AlN, substitutional nickel on the aluminum site, charge -2, spin 1/2, about Cs symmetry, nucleus: Ni with 4 N at 2.06 to 2.18 Å, part of the defect and with the most spin
functional: DFT-HSE06
remark: not checked against measurements
quadrupole coupling eQVzz/h of ⁶¹Ni: 85.1 MHz
field-gradient asymmetry η: 0.53

BN (space group F-43m, cubic), substitutional nickel on the boron site, charge +1, spin 1, about Cs symmetry, nucleus: Ni with 4 N at 1.77 Å, part of the defect and with the most spin
functional: r2SCAN on HSE06 geometries
remark: not checked against measurements
quadrupole coupling eQVzz/h of ⁶¹Ni: 46.1 MHz

cassiterite (SnO2), substitutional nickel on the tin site, charge +1, spin 1/2, about C2v symmetry, nucleus: Ni with 6 O at 1.85 to 1.93 Å, part of the defect, 1.93 Å from the atom with the most spin
functional: PBEsol on HSE06 geometries
remark: not checked against measurements
quadrupole coupling eQVzz/h of ⁶¹Ni: -1.60 MHz

sinoite (Si2N2O), substitutional nickel on the silicon site, charge +1, spin 5/2, about C1 symmetry, nucleus: Ni with 1 O at 1.75 Å and 3 N at 1.85 to 1.89 Å, part of the defect and with the most spin
functional: r2SCAN on HSE06 geometries
remark: not checked against measurements; the sign means little, as η is near 1
quadrupole coupling eQVzz/h of ⁶¹Ni: -17.5 MHz

α-Al2O3 (space group R-3c, rhombohedral), substitutional nickel on the aluminum site, charge -2, spin 1/2, about C1 symmetry, nucleus: Ni with 4 O at 1.97 to 2.24 Å, part of the defect and with the most spin
functional: DD-PBE0 on HSE06 geometries
remark: not checked against measurements
quadrupole coupling eQVzz/h of ⁶¹Ni: 98.0 MHz

Si, nickel at an interstitial site adjacent to zinc at a substitutional site, charge 0, spin 1, about C3v symmetry, nucleus: Ni with 1 Zn at 2.30 Å and 6 Si at 2.48 to 2.59 Å, part of the defect and with the most spin
functional: DFT-HSE06
remark: not checked against measurements; the ground state is unsure
quadrupole coupling eQVzz/h of ⁶¹Ni: 19.4 MHz
field-gradient asymmetry η: 0.00

baddeleyite (ZrO2), substitutional nickel on the zirconium site, charge +1, spin 1/2, about C1 symmetry, nucleus: Ni with 6 O at 1.84 to 2.05 Å, part of the defect, 1.93 Å from the atom with the most spin
functional: DD-PBE0 on HSE06 geometries
remark: not checked against measurements; a lower, rearranged state exists
quadrupole coupling eQVzz/h of ⁶¹Ni: -13.5 MHz